crystal; space group; measured; theory; calculated bandgap energy [eV]
TlInS2; I-42d; TlInS2 (C2/c): band gap 2.2 eV (indirect); r²SCANh; 3.0
MgBe₄TeSe₄; P2₁; -; HSEsol; 3.8